InNbF6 [Fm-3m]
functional: HSE
magnetization M: 0.0 μB per atom

ordered CdTe₀.₇₅Se₀.₂₅ [I4̄2m]
functional: r²SCAN
atomic volume: 34 Å^3/atom

Heusler Ni₂HfGa, (110) surface, NM calculation
functional: r²SCAN
work function: 4.1 eV

sodalite-type Ca₄Al₆O₁₂S [I4̄3m], (110) surface
functional: r²SCAN
valence band maximum below the vacuum level: 4.1 eV